Calculations on Cu3MgPdV3 (space group P4mm) with LDA yield an atomic volume of 12.8 A^3/atom.